## amorphous InGaZnO4 (a-InGaZnO4), O atom (neighbours Ga at 1.81 Å (which has 4 O), Ga at 1.85 Å (4 O), Zn at 2.08 Å (4 O)), pristine, quenched model 5
HSE06 ΔSCF on r2SCAN geometries results
remark: not checked against measurements; a learned potential made the glass
XPS chemical shift ΔEb of the O 1s level relative to its mean in the defect-free film: 0.74 eV